MoO(OH)I2(a) → MoOI2(a) + OH(a) on the molybdenum (111) surface
functional: harmonic transition-state theory on RPBE//rev-vdW-DF2
remark: a bond is so stretched that an adsorbate may be little more than its pieces; the barrier may be far too high, as the path may not begin at the reactant's lowest pose; only an estimate, as no saddle converged
log10 of the backward rate constant in s⁻¹ (300 °C, per site at unit coverages): 4.8

surface decomposition of SiHCl* to SiH* + Cl* on the Si termination of tetragonal-phase MoSi2(112)
functional: harmonic transition-state theory on optB88-vdW//rev-vdW-DF2
remark: the same calculation in rev-vdW-DF2 missed its lab check on barriers; the surface itself rearranges
log10 of the backward rate constant in s⁻¹ (300 °C, per site at unit coverages): 7.7

surface step Si3H8* + F* ⟶ SiH3SiH2SiH2* + HF* on RuSi(110) with the CsCl structure and mixed Ru/Si termination
functional: harmonic transition-state theory on rev-vdW-DF2
remark: this method missed its lab check on barriers; an adsorbate has partly split
log10 of the backward rate constant in s⁻¹ (300 °C, per site at unit coverages): 8.5

the reaction Ru(cymene)(chd)* + O* → Ru(cyclo[C(C(CH3)2)CHCHC(CH3)CHCH])(chd)* + OH* on Ru(0001), chd: 1,3-cyclohexadiene, cymene: p-cymene
functional: harmonic transition-state theory on r2SCAN+rVV10//rev-vdW-DF2
remark: the same calculation in rev-vdW-DF2 missed its lab check on barriers; a bond is so stretched that an adsorbate may be little more than its pieces
log10 of the backward rate constant in s⁻¹ (300 °C, per site at unit coverages): -14.3

carbon-depositing step CH3C* → CH3* + C* on mixed aluminum/scandium-terminated Al3Sc(111)
functional: harmonic transition-state theory on RPBE//rev-vdW-DF2
remark: an adsorbed atom has sunk below the surface
log10 of the backward rate constant in s⁻¹ (300 °C, per site at unit coverages): -3.9

AlH2(N(CH3)3)(ads) → AlH(N(CH3)3)(ads) + H(ads) on Ir(111)
functional: harmonic transition-state theory on rev-vdW-DF2
remark: this method missed its lab check on barriers; a bond is so stretched that an adsorbate may be little more than its pieces
log10 of the backward rate constant in s⁻¹ (300 °C, per site at unit coverages): 12.1

SiIN(C(CH3)(NCH3))(CH3)* → Me-amd* + SiI* on Si-terminated RhSi(011) (MnP-type, b < a < c), Me-amd: N,N'-dimethylacetamidinate
functional: harmonic transition-state theory on r2SCAN+rVV10//rev-vdW-DF2
remark: the same calculation in rev-vdW-DF2 missed its lab check on barriers; a lower minimum than the products' lies just after the saddle
log10 of the backward rate constant in s⁻¹ (300 °C, per site at unit coverages): 10.5

reaction Al(CH3CH(CH2)CH3)(acac)* → Al(acac)* + CH3CH(CH2)CH3* on Al-terminated θ-CuAl2(001), acac: acetylacetonate
functional: harmonic transition-state theory on optB88-vdW//rev-vdW-DF2
remark: the same calculation in rev-vdW-DF2 missed its lab check on barriers; the surface itself rearranges
log10 of the backward rate constant in s⁻¹ (300 °C, per site at unit coverages): 6.6

Al-terminated γ-TiAl(110) surface reaction TiCl4* + Al(N(CH3)2)2* → TiCl3* + Al(N(CH3)2)2Cl*
functional: harmonic transition-state theory on RPBE//rev-vdW-DF2
remark: may include the slab's own magnetism; the program warned about an electronic state; close to its periodic image, so may depend on the cell's size
log10 of the backward rate constant in s⁻¹ (300 °C, per site at unit coverages): 9.1

surface reaction SiClI* → SiI* + Cl* on the Si-terminated IrSi(011) surface (axes b < a < c)
functional: harmonic transition-state theory on RPBE//rev-vdW-DF2
remark: an adsorbate has partly split
log10 of the backward rate constant in s⁻¹ (300 °C, per site at unit coverages): 9.5

elementary step CH2NH* → CH2* + NH* over the Si termination of C49-TiSi2(021) indexed with a < c < b
functional: harmonic transition-state theory on rev-vdW-DF2
remark: this method missed its lab check on barriers
log10 of the backward rate constant in s⁻¹ (300 °C, per site at unit coverages): -0.8
log10 of the reaction probability per collision from the gas (300 °C): 0.0

CH3NH2(ads) → CH3(ads) + NH2(ads) on RuAl(100) with Al termination
functional: harmonic transition-state theory on RPBE//rev-vdW-DF2
log10 of the backward rate constant in s⁻¹ (300 °C, per site at unit coverages): -11.1
log10 of the reaction probability per collision from the gas (300 °C): -13.0